Simulation summary

With B2GP-PLYP-D3(BJ)//ωB97X-D3(BJ), we obtain for gaseous Ni(PMe3) (name: (trimethylphosphine)nickel) (remark: not checked against measurements; the double hybrid and the other functionals disagree; a ground state's spin is unsure) a vertical ionization energy of 6.59 eV, an adiabatic ionization energy of 6.50 eV and an adiabatic electron affinity (the anion is in loosely held pieces) of -1.07 eV.
Calculations on gaseous Sn(OAc)2 (name: bis(acetato)tin) with ωB97M-V//ωB97X-D3(BJ) (remark: not checked against measurements) yield a vertical ionization energy of 9.24 eV, an adiabatic ionization energy of 8.73 eV, an adiabatic electron affinity (the anion is rearranged) of 0.67 eV and an anion vertical detachment energy (the anion is rearranged) of 1.76 eV.
Calculations on gaseous ReO2(NH2) (name: amidodioxorhenium) with CCSD(T)//ωB97X-D3(BJ) (remark: not checked against measurements) yield a vertical ionization energy of 8.99 eV, an adiabatic ionization energy of 8.95 eV, a vertical electron affinity of 0.72 eV, an adiabatic electron affinity of 1.52 eV and an anion vertical detachment energy of 2.26 eV.
Calculations on gaseous LaHCl2 (name: dichlorohydridolanthanum) with r²SCAN-D4//ωB97X-D3(BJ) (remark: not checked against measurements) yield a vertical ionization energy of 9.17 eV, an adiabatic ionization energy of 8.59 eV, a vertical electron affinity of 1.23 eV, an adiabatic electron affinity of 1.29 eV and an anion vertical detachment energy of 1.41 eV.
Calculations on gaseous LiCp (name: (cyclopentadienyl)lithium) with ωB97M-V//ωB97X-D3(BJ) (remark: not checked against measurements) yield a vertical ionization energy of 8.06 eV and an adiabatic ionization energy of 7.59 eV.
With PBE0-D3(BJ)//ωB97X-D3(BJ), we obtain for gaseous ScCl2(NEtMe) (name: dichloro(ethylmethylamido)scandium) (remark: not checked against measurements) a vertical ionization energy of 8.63 eV, an adiabatic ionization energy (the cation is rearranged) of 7.81 eV, a vertical electron affinity of 0.89 eV, an adiabatic electron affinity of 1.13 eV and an anion vertical detachment energy of 1.35 eV.
Calculations on gaseous Pt(CO)3(NH3) (name: amminetricarbonylplatinum) with B2GP-PLYP-D3(BJ)//ωB97X-D3(BJ) (remark: not checked against measurements) yield a vertical ionization energy of 8.64 eV, an adiabatic ionization energy of 7.66 eV, a vertical electron affinity of 0.28 eV, an adiabatic electron affinity (the anion is in loosely held pieces) of 1.28 eV and an anion vertical detachment energy (the anion is in loosely held pieces) of 1.54 eV.
Calculations on gaseous BMe2(OH2) (name: aquadimethylboron) with ωB97M-V//ωB97X-D3(BJ) (remark: not checked against measurements) yield a vertical ionization energy of 5.85 eV, an adiabatic ionization energy of 4.48 eV, an adiabatic electron affinity (the anion is in loosely held pieces) of 0.53 eV and an anion vertical detachment energy (the anion is in loosely held pieces) of 1.01 eV.
Calculations on gaseous WF(NH2) (name: amidofluorotungsten) with PBE0-D3(BJ)//ωB97X-D3(BJ) (remark: not checked against measurements; a ground state's spin is unsure) yield a vertical ionization energy of 7.39 eV, an adiabatic ionization energy of 7.24 eV, a vertical electron affinity of 0.33 eV and an adiabatic electron affinity of 0.88 eV.
With CCSD(T)//ωB97X-D3(BJ), we obtain for gaseous Al(PH3) (name: (phosphine)aluminium) (remark: not checked against measurements) a vertical ionization energy of 5.58 eV, an adiabatic ionization energy of 5.41 eV, a vertical electron affinity of 0.32 eV, an adiabatic electron affinity of 0.46 eV and an anion vertical detachment energy of 0.57 eV.
With CCSD(T)//ωB97X-D3(BJ), we obtain for gaseous GaHCl2 (name: dichlorohydridogallium) a vertical ionization energy of 11.73 eV.
With r²SCAN-D4//ωB97X-D3(BJ), we obtain for gaseous Sn(NMe2)3 (name: tris(dimethylamido)tin) (remark: not checked against measurements) a vertical ionization energy of 6.35 eV, an adiabatic ionization energy of 6.52 eV, a vertical electron affinity of 1.29 eV, an adiabatic electron affinity of 2.06 eV and an anion vertical detachment energy of 2.26 eV.
With r²SCAN-D4//ωB97X-D3(BJ), we obtain for gaseous Nb(NH2)4 (name: tetraamidoniobium) (remark: not checked against measurements) a vertical ionization energy of 6.10 eV and an adiabatic ionization energy of 5.46 eV.
Calculations on gaseous La(NH2)3 (name: triamidolanthanum) with ωB97M-V//ωB97X-D3(BJ) (remark: not checked against measurements) yield a vertical ionization energy of 8.41 eV, an adiabatic ionization energy of 7.63 eV, an adiabatic electron affinity of 0.13 eV and an anion vertical detachment energy of 0.30 eV.
Calculations on gaseous HNCO (name: isocyanic acid) with ωB97M-V//ωB97X-D3(BJ) yield a vertical ionization energy of 11.68 eV and an adiabatic ionization energy of 11.50 eV.
With B2GP-PLYP-D3(BJ)//ωB97X-D3(BJ), we obtain for gaseous ZnCl2 (name: zinc dichloride) a vertical ionization energy of 11.59 eV.
With CCSD(T)//ωB97X-D3(BJ), we obtain for gaseous CoMe(CO)2 (name: dicarbonyl(methyl)cobalt) (remark: not checked against measurements) a vertical ionization energy of 8.33 eV, a vertical electron affinity of 1.05 eV, an adiabatic electron affinity of 1.58 eV and an anion vertical detachment energy of 1.69 eV.
Calculations on gaseous Cu(OH)(dmap) (name: (1-dimethylamino-2-propoxo)(hydroxo)copper) with r²SCAN-D4//ωB97X-D3(BJ) (remark: not checked against measurements) yield a vertical ionization energy of 7.93 eV.
Calculations on gaseous VMe (name: methylvanadium) with ωB97M-V//ωB97X-D3(BJ) (remark: not checked against measurements) yield a vertical ionization energy of 6.72 eV, a vertical electron affinity of 0.63 eV, an adiabatic electron affinity of 0.66 eV and an anion vertical detachment energy of 0.66 eV.
Calculations on gaseous SiMe3(NMe2) (name: (dimethylamino)trimethylsilane (DMATMS)) with PBE0-D3(BJ)//ωB97X-D3(BJ) (remark: not checked against measurements) yield a vertical ionization energy of 7.85 eV and an adiabatic ionization energy of 7.34 eV.
With ωB97M-V//ωB97X-D3(BJ), we obtain for gaseous SbO2Br (name: bromodioxoantimony) (remark: not checked against measurements) a vertical ionization energy of 11.15 eV, an adiabatic ionization energy of 10.64 eV, a vertical electron affinity of 2.10 eV and an adiabatic electron affinity of 3.49 eV.
With ωB97M-V//ωB97X-D3(BJ), we obtain for gaseous MoCp(allyl)(CO)2 (name: (allyl)dicarbonyl(cyclopentadienyl)molybdenum) (remark: not checked against measurements) a vertical ionization energy of 7.06 eV, an adiabatic ionization energy of 6.66 eV, an adiabatic electron affinity (the anion is rearranged) of 0.25 eV and an anion vertical detachment energy (the anion is rearranged) of 2.33 eV.
With PBE0-D3(BJ)//ωB97X-D3(BJ), we obtain for gaseous MnS2 (name: manganese disulfide) (remark: not checked against measurements) a vertical ionization energy of 9.02 eV, an adiabatic ionization energy (the cation is rearranged) of 8.20 eV, a vertical electron affinity of 3.12 eV, an adiabatic electron affinity of 3.12 eV and an anion vertical detachment energy of 3.13 eV.
With B2GP-PLYP-D3(BJ)//ωB97X-D3(BJ), we obtain for gaseous InMe2(OtBu) (name: (tert-butoxo)dimethylindium) (remark: not checked against measurements) a vertical ionization energy of 8.98 eV, an adiabatic ionization energy of 8.11 eV, an adiabatic electron affinity of 0.48 eV and an anion vertical detachment energy of 1.32 eV.